Simulation summary

Crystal, System, Functional, Remark, Result
(2×1)-reconstructed Si(100) surface with each dimer atom capped by a single H, "etch step H(g) → H (on the site's neighbour Si), with none of the surface's bonds parted, though Si-Si is stretched to 2.9 Å (the first reaction of H• near the C-Si back bond of (*Si)2(*SiH)CH; C in place of the reacting Si atom), 1.18 nm² surface cell", r²SCAN+rVV10, -, change in outward dipole moment per cell from the initial surface to the adsorbed products -0.06 e Å
(100)-oriented Si0.5Ge0.5 with a 2×1 surface whose dimer atoms each carry one H, "etch step (*Ge)(*Si)(*SiH)GeH + HF(g) → (*Ge)(*Si)GeHF + *SiH2 (HF breaking the Ge-Si dimer bond), Ge centre, starting bond lengths Ge–H 1.54 Å, Ge–Si 2.40 Å, Ge–Si 2.46 Å, Ge–Ge 2.44 Å, 2.46 Å bond cleaved, surface area per cell 1.22 nm²", r²SCAN+rVV10, one random arrangement of the alloy, change in surface-normal dipole per cell at the TS vs. the pre-reaction surface (outward positive) -0.15 e Å; Hirshfeld charge on the reacting Ge atom at the transition state 0.18 e; Hirshfeld charge on the reacting Si atom at the transition state 0.01 e; Hirshfeld charge on the reacting F atom at the transition state -0.16 e; Hirshfeld charge on the reacting H atom at the transition state 0.07 e; change in outward dipole moment per cell from the initial surface to the adsorbed products -0.18 e Å
"bare α-quartz SiO2(0001), closed by siloxane bridges", "etch step (*O)3SiF + HCl(g) → (*O)2SiClF + *OH (HCl breaking the Si-O back bond; once the site has reacted with 1 HF), 1.44 nm² cell", r²SCAN+rVV10, -, change in surface-normal dipole per cell at the TS vs. the pre-reaction surface (outward positive) -0.28 e Å; change in outward dipole moment per cell from the initial surface to the adsorbed products 0.02 e Å
β-Si3N4(0001) with NH2 and NH coverages of 6.0 and 6.0 nm⁻², "etch step (*N)2(*NH)TiF + HCl(g) → (*N)2TiClF···*NH2 (HCl adding across the Ti-N back bond (to *NH); Ti in place of the reacting Si atom), 1.50 nm² surface cell", r²SCAN+rVV10, -, "Δμ per cell along the outward normal (final minus initial surface, any gaseous product removed) -0.48 e Å"
bare amorphous InGaZnO4, "reaction ZrCl4 → ZrCl3* + Cl* (dissociative adsorption), 1.16 nm² cell", r²SCAN+rVV10, one patch of a glass that a learned potential made, "change in the cell's outward dipole with the products adsorbed, from the surface before the step -0.27 e Å"
(2×1)-reconstructed Ge(100) surface with each dimer atom capped by a single H, "etch step (*Ge)2(*GeH)GeBr + HBr(g) → (*Ge)(*GeH)GeBr2 + *GeH (HBr breaking the Ge-Ge back bond), 1.28 nm² surface cell", r²SCAN+rVV10, -, "Δμ per cell along the outward normal (final minus initial surface, any gaseous product removed) -0.16 e Å"
pristine MgO(100), "etch step CCl4(g) → CCl3 (on 2 Mg) + Cl (on 2 Mg), where the CCl3 is held only through its Cl, with no bond from its C to the surface (CCl4 breaking its C-Cl bond), 1.41 nm² surface cell", r²SCAN+rVV10, the saddle may be that of another motion, change in surface-normal dipole per cell at the TS vs. the pre-reaction surface (outward positive) -0.22 e Å
hydroxylated α-phase Al2O3(0001) at 15.3 bridging OH per nm², "reaction O-Al(NMe2)2* + H2O → O-Al(NMe2)(OH)* + HNMe2 (co-reactant's ligand exchange; following O-H* + Al(NMe2)3 → O-Al(NMe2)2* + HNMe2; the grafted Al is bonded to one O and one OH of the surface), 1.37 nm² supercell", r²SCAN+rVV10, -, "reaction-induced change in the cell's outward surface dipole, with any gaseous byproduct removed, relative to the surface before the step -0.09 e Å"
otherwise hydrogen-covered diamond (111) surface, "reaction SiH3* → SiH2* + H* (decomposition of an adsorbed fragment; the group's H moves to a surface C atom that is two bonds from its site) at two neighbouring top atoms (C-SiH3 and bare C), 0.88 nm² supercell", r²SCAN+rVV10, -, "out-of-plane dipole moment change per cell from the starting surface to the transition state (outward positive) -0.01 e Å; change in the cell's outward dipole with the products adsorbed, from the surface before the step 0.02 e Å"
"AlN(11-20), otherwise clean", "reaction NH3(g) + C2H5* → NH2* + C2H6(g) (exchange with a surface group; the molecule's H atom bonds to the surface group's C atom, and the rest of the molecule stays on the surface) at a surface Al atom, H* on a neighboring N, 1.07 nm² periodic cell", r²SCAN+rVV10, -, "out-of-plane dipole moment change per cell from the starting surface to the transition state (outward positive) 0.39 e Å; reaction-induced change in the cell's outward surface dipole, with any gaseous byproduct removed, relative to the surface before the step 0.16 e Å"
clean AlAs(001) with a c(4×4)β surface reconstruction, "reaction AsH3(g) → AsH2* + H* (dissociative adsorption) at the two atoms of one dimer (bare As and bare As), centrally placed dimer of its block, 1.28 nm² slab cell", r²SCAN+rVV10, other bonds change too, "change in the cell's outward dipole with the products adsorbed, from the surface before the step 0.23 e Å"
clean AlN(0001)-2×2 with Al adatoms, "neutral P atom on N's site, 1.00 nm² cell", r²SCAN+rVV10, -, "change in the cell's outward dipole (with P in the second atomic layer, from the slab with P in the sixth atomic layer) 0.09 e Å"
bare anatase TiO2(101), "etch step CF3I(g) → CF3 (on 1 O and 1 Ti) + I (on 1 Ti) (CF3I breaking its C-I bond), 1.16 nm² cell", r²SCAN+rVV10, -, change in outward dipole moment per cell from the initial surface to the adsorbed products -0.40 e Å
"bixbyite-type In2O3(111), hydroxylated, with a bridging OH density of 3.4 nm⁻²", "reaction O-H* + SiCl4 → O-SiCl3* + HCl (first ligand exchange), 1.78 nm² supercell", r²SCAN+rVV10, the saddle covers only a later part of the step, out-of-plane dipole moment change per cell from the starting surface to the transition state (outward positive) -0.51 e Å
"monoclinic ZrO2(-111) bearing 2.3 terminal OH, 2.3 bridging OH and 2.3 H2O per nm² (hydroxylated)", "reaction O-H* + WF6 → O-WF5* + HF (first ligand exchange), 1.33 nm² supercell", r²SCAN+rVV10, -, "reaction-induced change in the cell's outward surface dipole, with any gaseous byproduct removed, relative to the surface before the step -0.45 e Å"